Calculated properties

## monoclinic BiK₂S₂SbSe₂ [Cm]
DFT (PBEsol) results
ρ_calc: 4.742 g/cm^3
average distance from each atom to its closest neighbor: 2.868 Å
length of lattice vector a: 14.32 Å
unit cell dimension b: 8.250 Å
unit-cell parameter c: 8.873 Å
lattice angle β of the conventional cell: 122.5 degrees

## monoclinic Ag₂Co₅CuNi₄ [Cm]
DFT (PBEsol) results
ρ_calc: 9.662 g/cm^3
average distance from each atom to its closest neighbor: 2.426 Å
length of lattice vector a: 9.426 Å
unit cell dimension b: 2.546 Å
unit-cell parameter c: 12.04 Å
lattice angle β of the conventional cell: 105.8 degrees